| Crystal | Case | Functional | Remark | Harmonic wavenumber of the guest with the glass held still (highest mode) [cm-1] | Harmonic wavenumber of the guest with the glass held still (2nd highest mode) [cm-1] | Harmonic wavenumber of the guest with the glass held still (3rd highest mode) [cm-1] | Harmonic wavenumber of the guest with the glass held still (4th highest mode) [cm-1] | Harmonic wavenumber of the guest with the glass held still (5th highest mode) [cm-1] | Harmonic wavenumber of the guest with the glass held still (6th highest mode) [cm-1] |
|---|---|---|---|---|---|---|---|---|---|
| densified amorphous SiO2 | one NO molecule, at one cell's lowest site, centred 2.51 Å from the nearest atom of the undisturbed glass, closest contact N to O 2.57 Å, at rest | r2SCAN+rVV10 | the glass is a bond-switching model; the search can miss sites where the gas takes an electron or reacts | 1960 | 260 | 220 | 180 | 90 | 90 |